Calculated properties

rev-vdW-DF2 predicts that Cd substituting for In in Hf4ZnInC2 (P-6m2) (1 in 4) has a density of states N(E) averaged over approximately EF ± 0.4 eV of 0.518 states/eV per atom.

r²SCAN+SOC predicts that Y₁₀Ga₃Bi₃ (No. 189) has a density of states N(E) averaged over approximately EF ± 0.4 eV of 0.633 states/eV per atom.

HLE17 predicts that GaAl₃P₂Sb₂ (No. 38) has a theoretical largest energy gap near the Fermi level of 1.073 eV and a theoretical HOMO-LUMO gap of 1.073 eV.

MACE-MPA-0+D3(BJ) (machine-learned potential) predicts that N_O (2-fold site) in Li₂SO₄ (No. 63) (1 in 24) has a substitution energy E_sub of 4.90 eV.

PET-OMAD-S (machine-learned potential) gives Rh₂Zn (No. 139) a V/N of 13.3 Å^3/atom.

HSE gives neutral Va_Ta (site 2 of 2) in V₃Ta₂NbC₆ (No. 99) (48-atom cell, from the pure elements) (remark: doubtful: it includes the strain energy of another functional's geometry) a defect formation energy of 5.84 eV.

r²SCAN predicts that Zn_Al in Mn₂CoAl (No. 216) (12.5% Zn) (remark: doubtful: the run may have ended in a false, metastable or unconverged electronic or spin state) has an a of 5.896 Å, an average distance from the dopant site to its 8 nearest neighbors of 2.541 Å and a ΔV/V (per-atom volumes) of -0.550 %.

r²SCAN predicts that the (1 1 0) surface plane of Ta₄NbW (No. 123) (9.2 Å film) has a WF of 4.80 eV.

SOGGA gives the (0001) surface plane of Pt₂AuTe₃ (No. 164) (10.2 Å film) (remark: doubtful: it includes the strain energy of another functional's geometry) a surface energy per unit area of 0.36 J/m2.

HISS+SOC gives the (0 1 0) surface plane of Bi₂InS₄I (No. 12) (5.9 Å film) a theoretical band-gap energy of 1.61 eV.

mTASK gives Br_S (site 1 of 3) in BaSbGaS₄ (No. 11) (1 in 16) a theoretical largest energy gap near the Fermi level of 2.463 eV and a theoretical HOMO-LUMO gap of 0.000 eV.

r²SCAN+SOC predicts that neutral Vac_Zr (next to 4 Au, 4 In and 4 Zr) in Zr₃Au₂In (No. 123) (24-atom cell) has a density of states N(E) averaged over approximately EF ± 0.4 eV of 0.898 states/eV per atom.

r²SCAN gives Ta2V2GaGe (C2/m) a bulk modulus K of 199 GPa.

HSE predicts that Pb₃Sn₂S₅ (No. 12) has a minimum atomic pair distance r_min of 2.914 Å.

vdW-DF3-opt1 predicts that Zn_Ni (6-fold site) in Ti₄Ni₇Ge₆ (No. 229) (1 in 14) has a density of states N(E) averaged over approximately EF ± 0.4 eV of 0.873 states/eV per atom.

r²SCANh gives Al₃PO₇ (No. 160) a theoretical largest energy gap near the Fermi level of 7.229 eV and a theoretical HOMO-LUMO gap of 7.229 eV.